compound, system, theory, remark, result
single-layer NbOI2-type NbOClI in which Cl and I occupy alternate bridge sites and each short metal pair straddles a bridging Cl, energy-minimized from a polar starting model, DFT (r2SCAN), not checked against measurements, computed E_gap 1.06 eV
"Al0.75Sc0.25N, layered hexagonal, buckling suppressed by constraint, cation-site dopants Ca (8.33%) and Ti (8.33%)", "fully relaxed Al28Sc12Ti4Ca4N48 supercell, one special quasi-random structure", DFT (r2SCAN), the same calculation in HSE06 missed its lab check, computed E_gap (counting any defect levels) 1.31 eV
HfSSe (Se-Hf-S from the top) on SnS2 in the AbC AbC stacking, "stacking sequence read from the bottom up, capital letters denote anions, lattice-matched by strain", rev-vdW-DF2, not checked against measurements, computed E_gap 0.47 eV
polar orthorhombic (Pca21) ZrO2 with Er on 6.25% of the cation sites and compensating vacancies on 1.56% of the O sites, "clamped to the polar phase's (001) plane at 0% biaxial strain, in its own lowest orientation, one quasi-random Zr30Er2O63 cell", r²SCAN+rVV10, not checked against measurements; 4f levels left out, computed E_gap (counting any defect levels) 3.72 eV
layered hexagonal (held flat) GaN with Zn on 16.7% of the cation sites and Zr on 16.7% of the cation sites, "clamped to the wurtzite phase's (0001) plane at 0% biaxial strain, one quasi-random Ga32Zn8Zr8N48 cell", r²SCAN+rVV10, the same calculation in HSE06 missed its lab check, computed E_gap (counting any defect levels) 1.82 eV
HfO2 (polar orthorhombic Pca2₁) doped with Gd on 6.25% of the cation sublattice and charge-balanced by vacancies on 1.56% of O sites, "Hf30Gd2O63 SQS supercell, one configuration, matched to the polar phase's (111) plane at +1% biaxial strain, own lowest-energy orientation", DFT (r2SCAN), not checked against measurements; 4f levels left out, computed E_gap (counting any defect levels) 3.92 eV
wurtzite-type ZnO containing In at 8.33% of cation sites and charge-balancing cation vacancies at 4.17% of cation sites, "zero stress, one Zn42In4O48 SQS supercell, best unconstrained minimum-energy path found for switching 48 f.u.", HSE06 on r²SCAN+rVV10 geometries, -, computed E_gap (at the transition state) 2.36 eV
Ruddlesden-Popper form of Ba4Zr3O10, "(001) film at +2% biaxial strain, space group Cmce", HSE06 on r²SCAN+rVV10 geometries, not checked against measurements, computed E_gap 4.56 eV
polar orthorhombic (Pca21) ZrO2 with Sc on 3.12% of the cation sites and H on 1.56% of the anion sites, "stress-free, one quasi-random Zr31ScO63H cell, lowest unconstrained path found for polarization reversal in 32 formula units", HSE06 on r²SCAN+rVV10 geometries, -, computed E_gap (at the transition state) 5.57 eV
"Sr/Zr co-doped zinc-blende GaN (4.17% Sr and 4.17% Zr, as fractions of cation sites)", "fully relaxed Ga44Sr2Zr2N48 supercell, one special quasi-random structure", r²SCAN+rVV10, the same calculation in HSE06 missed its lab check, computed E_gap (counting any defect levels) 1.45 eV
Zn-Ti co-doped wurtzite AlN with 16.7% Zn and 16.7% Ti on the cation sites, "(0001)-oriented film at +1% epitaxial strain, biaxial, one Al32Zn8Ti8N48 special quasirandom structure, uniform switching through the hexagonal layered (h-BN-type) phase", HSE06 on r²SCAN+rVV10 geometries, -, computed E_gap (at the transition state) 1.38 eV
"thulium-doped Hf0.5Zr0.5O2, monoclinic P21/c polymorph, 6.25% cation-site substitution, 1.56% of O sites vacant as compensation", "fully relaxed Hf15Zr15Tm2O63 supercell, one special quasi-random structure", DFT (r2SCAN), not checked against measurements; 4f levels left out, computed E_gap (counting any defect levels) 4.15 eV
antipolar orthorhombic Pbca Hf0.5Zr0.5O2 with cation fractions of 6.25% calcium and 12.5% tantalum, "fully relaxed Hf13Zr13Ta4Ca2O64 supercell, one special quasi-random structure", HSE06 on r²SCAN+rVV10 geometries, not checked against measurements, computed E_gap (counting any defect levels) 4.82 eV
polar orthorhombic (Pca21) ZrO2 with Ga on 6.25% of the cation sites and compensating vacancies on 1.56% of the O sites, "(001) film at -2% biaxial strain, one quasi-random Zr30Ga2O63 cell, uniform polarization reversal with the polar and spacer layers swapping roles", HSE06 on r²SCAN+rVV10 geometries, -, computed E_gap (at the transition state) 5.07 eV
"monoclinic Hf0.5Zr0.5O2 (P21/c) alloyed with Ba and Ta at 3.12% and 6.25% of the metal sites, respectively", "fully relaxed Zr15Hf14Ta2BaO64 supercell, one special quasi-random structure", hybrid DFT (HSE06), not checked against measurements, computed E_gap (counting any defect levels) 4.91 eV
Hf0.5Zr0.5O2 (polar orthorhombic Pca2₁) doped with Er on 6.25% of the cation sublattice and charge-balanced by vacancies on 1.56% of O sites, "Hf15Zr15Er2O63 SQS supercell, one configuration, matched to the polar phase's (111) plane at +2% biaxial strain, own lowest-energy orientation", DFT (r2SCAN), not checked against measurements; 4f levels left out, computed E_gap (counting any defect levels) 3.90 eV